{"compound": "AlGa6InN8", "space_group": "Cm, #8", "system": "under uniaxial strain of -3% in the [100] direction", "method": "PET-OMAD-S (machine-learned potential)", "volume per atom [Å³ per atom]": 11.6}
{"compound": "AlLuO3", "space_group": "P3m1", "method": "MACE-MPA-0 (machine-learned potential)", "volume per atom [Å³ per atom]": 12.4}
{"compound": "Ge5Si", "space_group": "P-3m1, #164", "system": "under biaxial strain of -3% in the (0001) plane", "method": "GFN1-xTB (tight binding)", "lowest optical-branch frequency at the BZ center (negative for an imaginary mode) [1/cm]": 24.86}
{"compound": "Sn2Si3Ge5", "space_group": "R3m", "method": "DFT-PBE", "electronic density of states near the Fermi level (within about 0.2 eV) [states/eV per atom]": 0.064}
{"compound": "AlGaSeO6", "space_group": "P-421m, #113", "method": "PET-MAD-S 1.6 (machine-learned potential)", "G_VRH [GPa]": 134.9, "Young's modulus (Voigt–Reuss–Hill average) [GPa]": 336.0, "C11 [GPa]": 311.7, "C12 [GPa]": 160.3, "C13 [GPa]": 141.9, "C33 [GPa]": 500.4}
{"compound": "NbTaO5", "space_group": "P21/m, #11", "system": "+1.12% shear, axes [010] and [100]", "method": "DFT-PBE", "electron effective mass [m₀]": 0.65}
{"compound": "VSi", "space_group": "Cmmm, #65", "method": "DFT-PBEsol", "electronic density of states near the Fermi level (within about 0.2 eV) [states/eV per atom]": 0.712}
{"compound": "1T-HfS2", "system": "under biaxial strain of -1.5% in the (0001) plane, other dimensions fixed", "method": "PBE+D3(BJ)", "E(ε) − E(0) [meV atom⁻¹]": 5.719, "⟨σ∥⟩ (tension positive) [GPa]": -2.782}
{"compound": "Ag2SO4", "space_group": "Fddd", "system": "on the lattice of Na2SO4", "method": "DFT-r2SCAN", "electron effective mass [m₀]": 0.45}
{"compound": "ordered W0.5Mo0.5Co3", "space_group": "P-6m2, #187", "system": "at 15 GPa", "method": "DFT-PBE", "volumetric strain [%]": -4.855}
{"compound": "SnCdO2", "space_group": "P4mm, #99", "method": "r²SCAN+rVV10", "computed minimum vertical band gap [eV]": 1.255}
{"compound": "ReMoS2Se2", "space_group": "Pm, #6", "system": "under biaxial strain of -1.2% in the (001) plane", "method": "DFT-PBE", "electronic density of states near the Fermi level (within about 0.4 eV) [states/eV per atom]": 0.174}